Calculated properties

crystal & symmetry & case & functional & remark & result \\
\hline
rhombohedral InAlO$_{3}$ & R3m & - & DFT-PBE & - & m$_{e}$* 0.26 m₀ \\
InGa2AlO6 & R3 & Si substituting for Ga (site 2 of 2), 1 in 8 & RPBE & doubtful: it includes the strain energy of another functional's geometry & substitutional energy -0.47 eV \\
hexagonal-diamond Ge(10$\bar{1}$0) surface & - & H-terminated 13.9 Å slab & DFT-PBEsol & - & electron affinity (EA) 3.77 eV \\
Ga2AlP2As & P3m1 & (11-20) surface, 5.9 Å film & rSCAN & doubtful: it includes the strain energy of another functional's geometry & γ$_{surf}$ 0.92 J/m2 \\
NbAl & Cmmm & - & DFT-PBEsol & - & density of states within about 0.2 eV of the Fermi energy 0.480 states/eV per atom \\
hexagonal AgAl & P$\bar{6}$m2 & Al$_{\mathrm{Ag}}^{×}$, 36-atom simulation cell, Al-rich chemical potentials & PET-OMat-S (machine-learned potential) & - & ΔE$_{f}$ 0.42 eV \\
hexagonal CaCuP & P6$_{3}$/mmc & - & WC & doubtful & density of states within about 0.4 eV of the Fermi energy 0.138 states/eV per atom \\
CoSi$_{2}$ & - & slab cut parallel to the (110) plane, thickness: approx. 8 Å & DFT-PBE & - & density of states within about 0.2 eV of the Fermi energy 0.658 states/eV per atom \\